Relaxed structures from a DFT study of C2 adsorbed on Si-terminated NbSi2(10-12) precovered with 11.7 Si per nm²

They can include metastable forms and reference structures, such as a clean host or a free molecule. Learned potentials proposed many of the starting structures, and made any amorphous part.

A slab (Nb27Si78), relaxed in rev-vdW-DF2 with the first 45 atoms held:
105
Lattice="14.3393 0 0 -4.658 10.7008 0 0 0 25" pbc="T T F"
Si 10.837 1.617 6
Si 6.56 2.243 6.037
Si -0.275 5.184 6
Si 9.787 5.81 6.037
Si 2.952 8.751 6
Si -1.325 9.377 6.037
Si 13.782 0.504 6.487
Si 2.67 4.071 6.487
Si 5.897 7.638 6.487
Nb 8.364 0.541 6.881
Si 4.105 1.081 6.863
Nb 11.592 4.108 6.881
Si 7.332 4.648 6.863
Nb 0.479 7.674 6.881
Si 10.559 8.215 6.863
Nb 0.284 2.986 7.313
Nb 3.511 6.553 7.313
Nb 6.738 10.12 7.313
Nb 1.702 0.082 7.744
Nb 4.929 3.648 7.744
Nb 8.156 7.215 7.744
Si 9.119 3.031 7.763
Si -1.993 6.598 7.763
Si 1.234 10.165 7.763
Si 12.238 1.901 8.138
Si 1.126 5.468 8.138
Si 4.353 9.035 8.138
Si 6.803 2.023 8.588
Si 2.526 2.649 8.626
Si 10.03 5.59 8.588
Si 5.753 6.216 8.626
Si -1.082 9.157 8.588
Si 8.981 9.783 8.626
Si 9.748 0.911 9.076
Si -1.364 4.478 9.076
Si 1.863 8.045 9.076
Nb 4.331 0.947 9.47
Si 0.071 1.487 9.451
Nb 7.558 4.514 9.47
Si 3.298 5.054 9.451
Nb 10.785 8.081 9.47
Si 6.525 8.621 9.451
Nb 10.589 3.393 9.901
Nb -0.523 6.96 9.901
Nb 2.704 10.526 9.901
Nb 12.008 0.491 10.328
Si 5.074 3.433 10.3
Nb 0.879 4.059 10.349
Si 8.296 7.007 10.324
Si -2.807 10.544 10.327
Nb 4.102 7.627 10.352
Si 8.2 2.282 10.725
Si 11.448 5.848 10.727
Si 0.331 9.424 10.68
Si 2.738 2.384 11.137
Si 12.834 3.029 11.191
Si 5.98 5.99 11.203
Si 1.723 6.622 11.175
Si 9.223 9.561 11.156
Si 4.951 10.178 11.224
Si 5.808 1.269 11.615
Si 8.993 4.905 11.672
Si -2.189 8.426 11.662
Nb 0.276 1.341 12.041
Si 10.395 1.863 11.98
Nb 3.513 4.906 12.123
Si -0.71 5.485 12.101
Nb 6.747 8.483 12.134
Si 2.528 9.044 12.079
Nb 3.416 0.195 12.398
Nb 6.57 3.773 12.408
Nb 9.785 7.37 12.408
Si 12.112 0.186 12.944
Nb 11.238 4.402 12.946
Si 4.413 7.35 12.921
Nb 0.015 8.051 12.872
Nb 7.997 0.881 12.966
Si 1.31 3.578 12.95
Si 4.324 2.594 13.088
Si 7.473 6.222 13.269
Si -3.635 9.801 13.336
Si 8.858 3.322 13.639
Si 1.555 6.085 13.616
Si -0.929 3.06 13.745
Si 1.086 10.324 13.66
Si -2.191 6.735 13.769
Si 4.922 9.603 13.871
Si 8.396 8.67 14.348
Si 10.34 1.224 14.356
Si 13.848 0.549 14.544
Si 4.391 5.567 14.646
Si 6.501 2.647 14.681
Si -1.71 9.699 14.734
Si 2.896 3.638 14.926
Si 10.006 6.778 14.963
Si 3.929 1.244 15.069
Si 1.447 8.049 15.064
Si 6.679 4.994 15.182
Si 0.53 4.361 15.322
Si 3.832 7.925 15.293
Si 11.537 3.029 15.373
Si 9.73 4.492 15.492
Si -0.889 7.662 15.671
Si 6.283 0.598 15.825
Si -0.631 2.34 16.232

A slab (Nb27Si78), relaxed in rev-vdW-DF2 with the first 45 atoms held:
105
Lattice="14.3393 0 0 -4.658 10.7008 0 0 0 25" pbc="T T F"
Si 10.837 1.617 6
Si 6.56 2.243 6.037
Si -0.275 5.184 6
Si 9.787 5.81 6.037
Si 2.952 8.751 6
Si -1.325 9.377 6.037
Si 13.782 0.504 6.487
Si 2.67 4.071 6.487
Si 5.897 7.638 6.487
Nb 8.364 0.541 6.881
Si 4.105 1.081 6.863
Nb 11.592 4.108 6.881
Si 7.332 4.648 6.863
Nb 0.479 7.674 6.881
Si 10.559 8.215 6.863
Nb 0.284 2.986 7.313
Nb 3.511 6.553 7.313
Nb 6.738 10.12 7.313
Nb 1.702 0.082 7.744
Nb 4.929 3.648 7.744
Nb 8.156 7.215 7.744
Si 9.119 3.031 7.763
Si -1.993 6.598 7.763
Si 1.234 10.165 7.763
Si 12.238 1.901 8.138
Si 1.126 5.468 8.138
Si 4.353 9.035 8.138
Si 6.803 2.023 8.588
Si 2.526 2.649 8.626
Si 10.03 5.59 8.588
Si 5.753 6.216 8.626
Si -1.082 9.157 8.588
Si 8.981 9.783 8.626
Si 9.748 0.911 9.076
Si -1.364 4.478 9.076
Si 1.863 8.045 9.076
Nb 4.331 0.947 9.47
Si 0.071 1.487 9.451
Nb 7.558 4.514 9.47
Si 3.298 5.054 9.451
Nb 10.785 8.081 9.47
Si 6.525 8.621 9.451
Nb 10.589 3.393 9.901
Nb -0.523 6.96 9.901
Nb 2.704 10.526 9.901
Nb 11.997 0.499 10.337
Si 5.088 3.429 10.345
Nb 0.879 4.06 10.338
Si 8.302 6.999 10.294
Si -2.825 10.562 10.31
Nb 4.116 7.637 10.385
Si 8.221 2.267 10.735
Si 11.454 5.835 10.69
Si 0.316 9.422 10.706
Si 2.716 2.402 11.144
Si 9.224 9.565 11.133
Si 4.948 10.158 11.139
Si 12.837 3.063 11.185
Si 5.937 5.94 11.155
Si 1.72 6.635 11.207
Si 5.767 1.284 11.612
Si 8.984 4.839 11.601
Si -2.115 8.464 11.594
Si 2.489 9.009 11.997
Nb 0.277 1.332 12.105
Nb 3.529 4.927 12.129
Nb 6.785 8.522 12.077
Si 10.395 1.925 12.15
Si -0.635 5.441 12.187
Nb 3.321 0.201 12.423
Nb 9.774 7.346 12.392
Nb 6.577 3.741 12.521
Si 1.207 3.752 12.935
Si 12.229 0.329 12.974
Nb 7.939 0.923 12.989
Nb 11.169 4.491 12.97
Si 7.437 6.222 13.039
Nb 0.069 8.072 12.965
Si 4.33 7.395 13.069
Si 4.122 2.588 13.162
Si -3.632 9.709 13.274
Si -2.245 6.843 13.511
Si 1.598 5.964 13.636
Si 5.441 10.254 13.571
Si 12.952 2.765 13.692
Si 8.927 3.354 13.734
Si 0.861 10.682 13.743
Si 8.408 8.549 14.293
Si 2.514 8.943 14.415
Si 4.771 4.582 14.467
Si 9.481 6.092 14.716
Si 13.889 0.154 14.772
Si 6.234 2.105 14.826
Si 6.118 7.599 14.774
Si -1.831 9.774 14.844
Si 0.685 2.333 14.865
Si 2.945 1.439 15.002
Si 7.192 5.026 15.074
Si 11.348 3.135 15.427
Si -1.089 7.622 15.481
Si 4.196 10.284 15.518
Si 8.507 1.926 15.601
Si 1.281 7.206 15.566
Si 11.586 5.535 15.654
Si 4.463 2.856 16.265

A slab (Nb27Si78), relaxed in rev-vdW-DF2 with the first 45 atoms held:
105
Lattice="14.3393 0 0 -4.658 10.7008 0 0 0 25" pbc="T T F"
Si 10.837 1.617 6
Si 6.56 2.243 6.037
Si -0.275 5.184 6
Si 9.787 5.81 6.037
Si 2.952 8.751 6
Si -1.325 9.377 6.037
Si 13.782 0.504 6.487
Si 2.67 4.071 6.487
Si 5.897 7.638 6.487
Nb 8.364 0.541 6.881
Si 4.105 1.081 6.863
Nb 11.592 4.108 6.881
Si 7.332 4.648 6.863
Nb 0.479 7.674 6.881
Si 10.559 8.215 6.863
Nb 0.284 2.986 7.313
Nb 3.511 6.553 7.313
Nb 6.738 10.12 7.313
Nb 1.702 0.082 7.744
Nb 4.929 3.648 7.744
Nb 8.156 7.215 7.744
Si 9.119 3.031 7.763
Si -1.993 6.598 7.763
Si 1.234 10.165 7.763
Si 12.238 1.901 8.138
Si 1.126 5.468 8.138
Si 4.353 9.035 8.138
Si 6.803 2.023 8.588
Si 2.526 2.649 8.626
Si 10.03 5.59 8.588
Si 5.753 6.216 8.626
Si -1.082 9.157 8.588
Si 8.981 9.783 8.626
Si 9.748 0.911 9.076
Si -1.364 4.478 9.076
Si 1.863 8.045 9.076
Nb 4.331 0.947 9.47
Si 0.071 1.487 9.451
Nb 7.558 4.514 9.47
Si 3.298 5.054 9.451
Nb 10.785 8.081 9.47
Si 6.525 8.621 9.451
Nb 10.589 3.393 9.901
Nb -0.523 6.96 9.901
Nb 2.704 10.526 9.901
Nb 12.009 0.481 10.313
Si 5.076 3.422 10.303
Si -2.811 10.534 10.333
Nb 0.885 4.058 10.352
Si 8.321 7.009 10.355
Nb 4.094 7.634 10.351
Si 8.194 2.283 10.726
Si 11.458 5.846 10.713
Si 0.327 9.425 10.671
Si 2.739 2.381 11.139
Si 5.935 5.974 11.148
Si 12.855 3.015 11.172
Si 1.725 6.616 11.156
Si 9.228 9.528 11.178
Si 4.939 10.19 11.217
Si 5.805 1.26 11.618
Si 9.009 4.884 11.676
Si -2.207 8.409 11.667
Si 10.387 1.872 11.952
Nb 0.277 1.314 12.065
Nb 3.512 4.906 12.139
Si -0.715 5.499 12.112
Nb 6.713 8.507 12.128
Si 2.517 9.046 12.081
Nb 3.415 0.192 12.401
Nb 6.572 3.787 12.415
Nb 9.757 7.342 12.552
Nb 0.019 8.054 12.849
Si 12.116 0.235 12.896
Nb 11.278 4.372 12.89
Si 4.404 7.367 12.929
Nb 7.997 0.896 12.972
Si 1.335 3.524 12.965
Si 4.334 2.598 13.093
Si 7.402 6.217 13.14
Si -3.607 9.779 13.378
Si 1.502 6.041 13.567
Si 8.857 3.351 13.701
Si -2.218 6.738 13.745
Si 1.087 10.32 13.67
Si -0.927 3.071 13.761
Si 4.884 9.62 13.87
Si 8.318 8.83 14.241
Si 10.35 1.263 14.315
Si 13.84 0.525 14.575
Si 6.567 2.66 14.706
Si 4.295 5.657 14.687
Si -1.696 9.716 14.756
Si 2.909 3.641 14.945
Si 1.401 7.99 15.032
Si 3.944 1.253 15.073
Si 6.57 5.024 15.098
Si 10.006 4.742 15.207
Si 0.54 4.338 15.337
Si 8.563 6.637 15.314
Si 3.785 7.98 15.344
Si 11.514 3.012 15.445
Si -0.942 7.636 15.618
Si 6.283 0.606 15.832
Si -0.62 2.339 16.255

A slab (C2Nb27Si78), relaxed in rev-vdW-DF2 with the first 45 atoms held:
107
Lattice="14.3393 0 0 -4.658 10.7008 0 0 0 22.5" pbc="T T F"
Si 10.837 1.617 6
Si 6.56 2.243 6.037
Si -0.275 5.184 6
Si 9.787 5.81 6.037
Si 2.952 8.751 6
Si -1.325 9.377 6.037
Si 13.782 0.504 6.487
Si 2.67 4.071 6.487
Si 5.897 7.638 6.487
Nb 8.364 0.541 6.881
Si 4.105 1.081 6.863
Nb 11.592 4.108 6.881
Si 7.332 4.648 6.863
Nb 0.479 7.674 6.881
Si 10.559 8.215 6.863
Nb 0.284 2.986 7.313
Nb 3.511 6.553 7.313
Nb 6.738 10.12 7.313
Nb 1.702 0.082 7.744
Nb 4.929 3.648 7.744
Nb 8.156 7.215 7.744
Si 9.119 3.031 7.763
Si -1.993 6.598 7.763
Si 1.234 10.165 7.763
Si 12.238 1.901 8.138
Si 1.126 5.468 8.138
Si 4.353 9.035 8.138
Si 6.803 2.023 8.588
Si 2.526 2.649 8.626
Si 10.03 5.59 8.588
Si 5.753 6.216 8.626
Si -1.082 9.157 8.588
Si 8.981 9.783 8.626
Si 9.748 0.911 9.076
Si -1.364 4.478 9.076
Si 1.863 8.045 9.076
Nb 4.331 0.947 9.47
Si 0.071 1.487 9.451
Nb 7.558 4.514 9.47
Si 3.298 5.054 9.451
Nb 10.785 8.081 9.47
Si 6.525 8.621 9.451
Nb 10.589 3.393 9.901
Nb -0.523 6.96 9.901
Nb 2.704 10.526 9.901
Si 5.075 3.436 10.305
Si 8.306 6.999 10.314
Si -2.808 10.542 10.325
Nb 12.005 0.497 10.361
Nb 0.883 4.059 10.358
Nb 4.106 7.634 10.36
Si 8.216 2.273 10.729
Si 11.445 5.845 10.721
Si 0.323 9.424 10.676
Si 2.738 2.381 11.14
Si 4.969 10.193 11.128
Si 12.834 3.022 11.194
Si 5.981 5.983 11.196
Si 1.726 6.616 11.173
Si 9.222 9.566 11.162
Si 5.808 1.27 11.613
Si 8.994 4.896 11.672
Si -2.19 8.426 11.664
Nb 0.293 1.346 12.037
Si 10.408 1.931 12.039
Nb 3.513 4.91 12.149
Si -0.71 5.476 12.096
Nb 6.756 8.477 12.109
Si 2.517 9.027 12.063
Nb 3.413 0.191 12.395
Nb 6.577 3.765 12.414
Nb 9.79 7.367 12.402
Si 4.419 7.306 12.948
Nb 0.021 8.05 12.882
Si 12.004 0.175 13.043
Nb 8.02 0.875 12.967
Si 1.318 3.563 12.983
Nb 11.233 4.397 12.953
Si 4.325 2.587 13.088
Si 7.485 6.217 13.272
Si -3.658 9.801 13.33
Si 8.898 3.278 13.615
Si 1.505 6.058 13.609
Si 4.932 9.601 13.564
Si 1.082 10.338 13.638
Si -0.956 3.019 13.733
Si -2.192 6.727 13.746
Si 8.403 8.625 14.348
Si 13.83 0.549 14.539
Si 10.213 0.994 14.684
Si 6.524 2.644 14.688
Si 4.431 5.355 14.699
Si -1.75 9.704 14.733
Si 10.002 6.669 14.913
Si 2.863 3.514 14.995
Si 3.913 1.215 15.059
Si 1.329 8.136 15.125
Si 6.752 4.969 15.207
Si 11.504 2.923 15.348
Si 0.512 4.324 15.339
Si 3.609 7.547 15.259
Si 9.724 4.414 15.516
Si -0.995 7.657 15.685
C 5.253 10.086 15.655
Si 6.252 0.598 15.827
C 4.684 8.96 15.777
Si -0.659 2.306 16.248

A slab (C2Nb27Si78), relaxed in rev-vdW-DF2 with the first 45 atoms held:
107
Lattice="14.3393 0 0 -4.658 10.7008 0 0 0 22.5" pbc="T T F"
Si 10.837 1.617 6
Si 6.56 2.243 6.037
Si -0.275 5.184 6
Si 9.787 5.81 6.037
Si 2.952 8.751 6
Si -1.325 9.377 6.037
Si 13.782 0.504 6.487
Si 2.67 4.071 6.487
Si 5.897 7.638 6.487
Nb 8.364 0.541 6.881
Si 4.105 1.081 6.863
Nb 11.592 4.108 6.881
Si 7.332 4.648 6.863
Nb 0.479 7.674 6.881
Si 10.559 8.215 6.863
Nb 0.284 2.986 7.313
Nb 3.511 6.553 7.313
Nb 6.738 10.12 7.313
Nb 1.702 0.082 7.744
Nb 4.929 3.648 7.744
Nb 8.156 7.215 7.744
Si 9.119 3.031 7.763
Si -1.993 6.598 7.763
Si 1.234 10.165 7.763
Si 12.238 1.901 8.138
Si 1.126 5.468 8.138
Si 4.353 9.035 8.138
Si 6.803 2.023 8.588
Si 2.526 2.649 8.626
Si 10.03 5.59 8.588
Si 5.753 6.216 8.626
Si -1.082 9.157 8.588
Si 8.981 9.783 8.626
Si 9.748 0.911 9.076
Si -1.364 4.478 9.076
Si 1.863 8.045 9.076
Nb 4.331 0.947 9.47
Si 0.071 1.487 9.451
Nb 7.558 4.514 9.47
Si 3.298 5.054 9.451
Nb 10.785 8.081 9.47
Si 6.525 8.621 9.451
Nb 10.589 3.393 9.901
Nb -0.523 6.96 9.901
Nb 2.704 10.526 9.901
Nb 12.013 0.486 10.312
Si 5.08 3.426 10.301
Nb 0.883 4.065 10.349
Si 8.318 7.007 10.342
Si -2.806 10.533 10.325
Nb 4.091 7.63 10.358
Si 8.204 2.289 10.711
Si 11.454 5.846 10.726
Si 0.334 9.415 10.694
Si 2.73 2.403 11.15
Si 5.939 5.973 11.134
Si 12.851 3.018 11.16
Si 1.714 6.637 11.19
Si 9.23 9.545 11.173
Si 4.942 10.18 11.19
Si 5.814 1.28 11.597
Si 8.994 4.89 11.667
Si -2.177 8.418 11.676
Nb 0.29 1.31 12.047
Si 10.384 1.846 11.971
Si -0.74 5.509 12.147
Nb 6.745 8.502 12.104
Si 2.543 9.057 12.095
Nb 3.509 4.931 12.161
Nb 3.415 0.216 12.382
Nb 6.591 3.789 12.404
Nb 9.764 7.351 12.53
Si 12.074 0.227 12.899
Nb 8.002 0.886 12.916
Si 1.25 3.657 12.937
Nb 11.24 4.355 12.891
Si 4.459 7.405 12.946
Nb 0.036 8.08 12.944
Si 4.353 2.611 13.064
Si 7.392 6.222 13.125
Si -3.616 9.773 13.387
Si 1.541 6.065 13.639
Si 1.092 10.4 13.626
Si -0.958 2.945 13.673
Si 8.901 3.296 13.659
Si -2.333 6.713 13.812
Si 4.973 9.724 13.788
Si 8.301 8.775 14.314
Si 10.429 1.432 14.435
Si 13.789 0.491 14.543
Si 6.614 2.667 14.68
Si 4.393 5.707 14.697
Si -1.672 9.784 14.723
Si 2.943 3.72 14.857
Si 1.741 8.071 14.988
Si 3.967 1.308 15.061
Si 6.664 5.039 15.107
Si 8.908 6.529 15.075
Si 12.092 3.941 15.429
C -1.282 6.599 15.415
Si 4.055 8.084 15.378
Si 0.582 4.253 15.451
Si 9.783 4.332 15.592
C -0.951 5.303 15.717
Si 6.311 0.623 15.806
Si -0.406 8.178 15.859
Si -0.664 2.266 16.196

A slab (C2Nb27Si78), relaxed in rev-vdW-DF2 with the first 45 atoms held:
107
Lattice="14.3393 0 0 -4.658 10.7008 0 0 0 22.5" pbc="T T F"
Si 10.837 1.617 6
Si 6.56 2.243 6.037
Si -0.275 5.184 6
Si 9.787 5.81 6.037
Si 2.952 8.751 6
Si -1.325 9.377 6.037
Si 13.782 0.504 6.487
Si 2.67 4.071 6.487
Si 5.897 7.638 6.487
Nb 8.364 0.541 6.881
Si 4.105 1.081 6.863
Nb 11.592 4.108 6.881
Si 7.332 4.648 6.863
Nb 0.479 7.674 6.881
Si 10.559 8.215 6.863
Nb 0.284 2.986 7.313
Nb 3.511 6.553 7.313
Nb 6.738 10.12 7.313
Nb 1.702 0.082 7.744
Nb 4.929 3.648 7.744
Nb 8.156 7.215 7.744
Si 9.119 3.031 7.763
Si -1.993 6.598 7.763
Si 1.234 10.165 7.763
Si 12.238 1.901 8.138
Si 1.126 5.468 8.138
Si 4.353 9.035 8.138
Si 6.803 2.023 8.588
Si 2.526 2.649 8.626
Si 10.03 5.59 8.588
Si 5.753 6.216 8.626
Si -1.082 9.157 8.588
Si 8.981 9.783 8.626
Si 9.748 0.911 9.076
Si -1.364 4.478 9.076
Si 1.863 8.045 9.076
Nb 4.331 0.947 9.47
Si 0.071 1.487 9.451
Nb 7.558 4.514 9.47
Si 3.298 5.054 9.451
Nb 10.785 8.081 9.47
Si 6.525 8.621 9.451
Nb 10.589 3.393 9.901
Nb -0.523 6.96 9.901
Nb 2.704 10.526 9.901
Nb 12.008 0.486 10.315
Si 5.071 3.43 10.289
Si 8.305 7.01 10.34
Si -2.808 10.543 10.326
Nb 0.877 4.063 10.35
Nb 4.099 7.627 10.365
Si 8.2 2.28 10.714
Si 11.455 5.849 10.736
Si 0.337 9.415 10.684
Si 2.73 2.387 11.118
Si 12.841 3.019 11.182
Si 5.969 5.985 11.178
Si 1.716 6.63 11.17
Si 9.226 9.551 11.164
Si 4.954 10.173 11.211
Si 5.822 1.272 11.597
Si 9 4.905 11.665
Si -2.183 8.449 11.667
Si 10.392 1.849 11.955
Nb 0.275 1.318 12.052
Nb 3.498 4.912 12.136
Si -0.704 5.468 12.119
Nb 6.751 8.484 12.146
Si 2.546 9.049 12.093
Nb 3.427 0.22 12.382
Nb 6.573 3.772 12.379
Nb 9.787 7.355 12.461
Si 12.122 0.2 12.911
Si 1.33 3.514 12.947
Nb 11.24 4.366 12.927
Si 4.441 7.357 12.95
Nb 0.036 8.075 12.905
Nb 8.004 0.889 12.964
Si 4.339 2.618 13.034
Si 7.407 6.201 13.222
Si -3.616 9.777 13.358
Si 8.849 3.326 13.621
Si 1.452 5.997 13.573
Si 1.088 10.366 13.63
Si -0.926 3.05 13.74
Si -2.265 6.737 13.727
Si 4.95 9.638 13.839
Si 10.372 1.276 14.33
Si 8.363 8.687 14.38
Si 13.823 0.496 14.552
Si 6.479 2.631 14.638
Si 4.39 5.604 14.663
Si -1.722 9.938 14.775
Si 2.903 3.678 14.909
Si 1.714 7.95 14.922
Si 3.985 1.381 15.047
Si 9.627 6.671 15.04
Si 6.654 4.968 15.144
Si 11.529 3.108 15.357
Si 0.545 4.298 15.352
Si 4.006 7.989 15.392
Si 9.546 4.381 15.6
Si 6.308 0.595 15.804
C 11.288 7.002 15.762
C -1.788 7.104 15.789
Si -0.388 8.312 15.816
Si -0.673 2.322 16.22

A slab (C2Nb27Si78), relaxed in rev-vdW-DF2 with the first 45 atoms held:
107
Lattice="14.3393 0 0 -4.658 10.7008 0 0 0 22.5" pbc="T T F"
Si 10.837 1.617 6
Si 6.56 2.243 6.037
Si -0.275 5.184 6
Si 9.787 5.81 6.037
Si 2.952 8.751 6
Si -1.325 9.377 6.037
Si 13.782 0.504 6.487
Si 2.67 4.071 6.487
Si 5.897 7.638 6.487
Nb 8.364 0.541 6.881
Si 4.105 1.081 6.863
Nb 11.592 4.108 6.881
Si 7.332 4.648 6.863
Nb 0.479 7.674 6.881
Si 10.559 8.215 6.863
Nb 0.284 2.986 7.313
Nb 3.511 6.553 7.313
Nb 6.738 10.12 7.313
Nb 1.702 0.082 7.744
Nb 4.929 3.648 7.744
Nb 8.156 7.215 7.744
Si 9.119 3.031 7.763
Si -1.993 6.598 7.763
Si 1.234 10.165 7.763
Si 12.238 1.901 8.138
Si 1.126 5.468 8.138
Si 4.353 9.035 8.138
Si 6.803 2.023 8.588
Si 2.526 2.649 8.626
Si 10.03 5.59 8.588
Si 5.753 6.216 8.626
Si -1.082 9.157 8.588
Si 8.981 9.783 8.626
Si 9.748 0.911 9.076
Si -1.364 4.478 9.076
Si 1.863 8.045 9.076
Nb 4.331 0.947 9.47
Si 0.071 1.487 9.451
Nb 7.558 4.514 9.47
Si 3.298 5.054 9.451
Nb 10.785 8.081 9.47
Si 6.525 8.621 9.451
Nb 10.589 3.393 9.901
Nb -0.523 6.96 9.901
Nb 2.704 10.526 9.901
Nb 11.994 0.494 10.336
Si 5.09 3.439 10.306
Nb 0.877 4.071 10.343
Si 8.328 6.988 10.345
Nb 4.111 7.622 10.347
Si -2.786 10.555 10.314
Si 8.227 2.278 10.71
Si 11.441 5.84 10.729
Si 0.347 9.421 10.68
Si 2.727 2.402 11.125
Si 12.823 3.029 11.185
Si 5.969 5.956 11.213
Si 1.727 6.654 11.175
Si 9.24 9.581 11.155
Si 4.924 10.168 11.303
Si 5.817 1.271 11.602
Si 8.989 4.887 11.681
Si -2.205 8.428 11.657
Nb 0.311 1.377 12.01
Si 10.388 1.893 12.111
Nb 3.498 4.935 12.11
Si -0.723 5.486 12.079
Nb 6.795 8.452 12.061
Si 2.541 9.052 12.084
Nb 3.424 0.221 12.399
Nb 6.584 3.719 12.441
Nb 9.747 7.405 12.545
Si 12.133 0.207 12.899
Si 1.271 3.651 12.933
Si 4.405 7.469 12.936
Nb -0.012 8.05 12.88
Nb 7.968 0.878 12.98
Si 4.291 2.615 13.016
Nb 11.213 4.39 12.98
Si 7.441 6.14 13.266
Si -3.552 9.893 13.303
Si 1.542 6.143 13.602
Si 1.081 10.31 13.649
Si -0.96 3.045 13.72
Si 8.873 3.246 13.655
Si -2.14 6.732 13.734
Si 8.451 8.87 14.304
Si 6.127 9.18 14.433
Si 13.908 0.597 14.493
Si 10.199 0.879 14.564
Si 4.382 5.46 14.629
Si 10.092 6.23 14.735
Si 6.266 2.463 14.764
Si -1.661 9.854 14.763
Si 2.774 3.643 14.877
Si 3.891 1.461 15.072
Si 6.649 4.86 15.183
Si 3.457 7.595 15.208
Si 1.199 8.222 15.167
C 4.05 10.489 15.161
Si 11.494 2.765 15.281
Si 0.433 4.388 15.312
C 4.454 9.145 15.275
Si 6.945 0.344 15.652
Si 9.683 4.176 15.676
Si -1.092 7.742 15.706
Si -0.656 2.301 16.219

A slab (C2Nb27Si78), relaxed in rev-vdW-DF2 with the first 45 atoms held:
107
Lattice="14.3393 0 0 -4.658 10.7008 0 0 0 22.5" pbc="T T F"
Si 10.837 1.617 6
Si 6.56 2.243 6.037
Si -0.275 5.184 6
Si 9.787 5.81 6.037
Si 2.952 8.751 6
Si -1.325 9.377 6.037
Si 13.782 0.504 6.487
Si 2.67 4.071 6.487
Si 5.897 7.638 6.487
Nb 8.364 0.541 6.881
Si 4.105 1.081 6.863
Nb 11.592 4.108 6.881
Si 7.332 4.648 6.863
Nb 0.479 7.674 6.881
Si 10.559 8.215 6.863
Nb 0.284 2.986 7.313
Nb 3.511 6.553 7.313
Nb 6.738 10.12 7.313
Nb 1.702 0.082 7.744
Nb 4.929 3.648 7.744
Nb 8.156 7.215 7.744
Si 9.119 3.031 7.763
Si -1.993 6.598 7.763
Si 1.234 10.165 7.763
Si 12.238 1.901 8.138
Si 1.126 5.468 8.138
Si 4.353 9.035 8.138
Si 6.803 2.023 8.588
Si 2.526 2.649 8.626
Si 10.03 5.59 8.588
Si 5.753 6.216 8.626
Si -1.082 9.157 8.588
Si 8.981 9.783 8.626
Si 9.748 0.911 9.076
Si -1.364 4.478 9.076
Si 1.863 8.045 9.076
Nb 4.331 0.947 9.47
Si 0.071 1.487 9.451
Nb 7.558 4.514 9.47
Si 3.298 5.054 9.451
Nb 10.785 8.081 9.47
Si 6.525 8.621 9.451
Nb 10.589 3.393 9.901
Nb -0.523 6.96 9.901
Nb 2.704 10.526 9.901
Nb 12.012 0.487 10.307
Si 5.111 3.438 10.328
Si 8.303 7.013 10.317
Nb 4.105 7.615 10.336
Si -2.803 10.546 10.324
Nb 0.884 4.062 10.369
Si 8.197 2.285 10.706
Si 11.444 5.85 10.73
Si 0.321 9.42 10.698
Si 2.752 2.399 11.135
Si 12.834 3.028 11.184
Si 5.984 5.965 11.227
Si 1.729 6.634 11.157
Si 9.237 9.57 11.155
Si 4.946 10.158 11.19
Si 5.793 1.275 11.649
Si 8.969 4.939 11.66
Si -2.197 8.431 11.659
Nb 0.275 1.34 12.034
Si 10.396 1.826 11.952
Nb 3.498 4.931 12.149
Si -0.756 5.487 12.09
Nb 6.762 8.499 12.073
Si 2.527 8.992 12.11
Nb 3.407 0.216 12.404
Nb 9.785 7.399 12.45
Nb 6.587 3.776 12.508
Si 12.126 0.208 12.895
Nb 8.007 0.845 12.892
Nb 11.21 4.366 12.939
Si 4.436 7.42 12.897
Nb -0.012 8 12.87
Si 1.336 3.507 12.983
Si 4.311 2.619 13.076
Si 7.507 6.314 13.277
Si -3.6 9.835 13.359
Si 8.898 3.262 13.482
Si 1.463 5.975 13.537
Si 1.072 10.224 13.637
Si -0.952 3.054 13.749
Si -2.317 6.7 13.793
Si 5.054 9.607 13.825
Si 10.308 1.17 14.334
Si 8.254 8.808 14.285
Si 13.835 0.518 14.54
Si -1.627 9.781 14.747
Si 3.948 5.888 14.784
Si 2.854 3.649 14.941
Si 6.224 5.229 14.852
Si 9.623 6.865 15.005
Si 3.985 1.352 15.088
Si 6.473 1.311 15.192
Si 1.185 7.607 15.197
Si 11.528 2.916 15.383
Si 0.467 4.311 15.362
Si 9.813 4.504 15.424
C 1.959 10.219 15.43
Si 7.525 3.458 15.487
Si 4.08 8.229 15.549
Si -1.146 7.645 15.639
C 2.395 8.947 15.712
Si -0.637 2.275 16.25
